Calculations on a Ti-on-Zr substitution in zirconium molybdenum sulfide ZrMoS4 [P-6m2] (1 in every 4 substituted) with DFT (r2SCAN) yield a density of states within about 0.4 eV of the Fermi level of 0.157 states/eV per atom.
Calculations on a neutral S vacancy (site 1 of 4) in NbWMo2S8 [Pmm2] (24-atom cell) with GFN1-xTB (tight binding) yield a density of states within about 0.4 eV of the Fermi level of 0.404 states/eV per atom.
Calculations on an Ag-on-Cu substitution in calcium copper oxide CaCuO2 [P4/mmm] (doped with 12.5% silver) with DFT (PBEsol) yield a density of states within about 0.4 eV of the Fermi level of 0.187 states/eV per atom.
Calculations on an I-on-Se substitution in a sheet of SnSeTe (doped with 14.3% iodine) with DFT (PBE) yield a density of states within about 0.4 eV of the Fermi level of 0.307 states/eV per atom.
Calculations on Hg substituting for In (site 2 of 2) in CuIn2Al3O8 [P1] (1 in 4) with RPBE yield a density of states within about 0.4 eV of the Fermi level of 0.132 states/eV per atom, a spin polarisation near the Fermi level of -84.10 %, a net spin moment of the cell of 1.001 μB and a largest spin moment on one atom of 0.361 μB.
Calculations on a Sn-on-Al substitution in fluorite-type CuAl2 [Fm-3m] (1 in every 16 substituted) with PBEsol+SOC yield a density of states within about 0.4 eV of the Fermi level of 0.277 states/eV per atom.
Calculations on a Pb-on-Hf substitution (site 2 of 3) in Hf3CN2 [P-3m1] (doped with 5.56% lead) with DFT (PBEsol) yield a density of states within about 0.4 eV of the Fermi level of 0.252 states/eV per atom.
Calculations on MoHfSi2C4 [P3m1] with DFT (PBEsol) yield a density of states within about 0.4 eV of the Fermi level of 0.283 states/eV per atom.
Calculations on a neutral Co vacancy in IrCoCu2Al4 intermetallic [Cmm2] (calculated in a cell of 32 atoms) with DFT (PBE) yield a density of states within about 0.4 eV of the Fermi level of 0.188 states/eV per atom.
Calculations on In2Cu [Fm-3m] with DFT (PBE) (remark: doubtful) yield a density of states within about 0.4 eV of the Fermi level of 0.318 states/eV per atom.
Calculations on a Ru-on-Cr substitution (site 2 of 4) in hafnium tantalum chromium nitride HfTaCr4N6 [P3m1] (doped with 25% ruthenium) with DFT-LDA (remark: not the ground state) yield a density of states within about 0.4 eV of the Fermi level of 0.793 states/eV per atom, a spin polarisation near the Fermi level of 9.37 %, a net spin moment of the cell of 1.639 μB and a largest spin moment on one atom of 1.688 μB.
Calculations on Hf3C2N [Immm] with SCAN yield a density of states within about 0.4 eV of the Fermi level of 0.168 states/eV per atom.
With rev-vdW-DF2, we obtain for the scandium hafnium zirconium nitride ScHf2ZrN [Cmcm] (remark: doubtful: the average over energy may be far from the value at the Fermi level itself, and can even change the other way) a density of states within about 0.4 eV of the Fermi level of 0.680 states/eV per atom.
Calculations on a neutral Te vacancy (site 1 of 2) in Sn2S2SeTe [P1] (calculated in a cell of 24 atoms) with r2SCAN+D3(BJ) yield a density of states within about 0.4 eV of the Fermi level of 0.171 states/eV per atom.
With DFT (r2SCAN), we obtain for Ag substituting for Au in AuIn2 [Fm-3m] (1 in 8) (remark: doubtful) a density of states within about 0.4 eV of the Fermi level of 0.304 states/eV per atom.
With DFT (r2SCAN), we obtain for Ge substituting for As (site 2 of 3) in Ga4NAs3 [Cm] (8.33% Ge) a density of states within about 0.4 eV of the Fermi level of 0.123 states/eV per atom.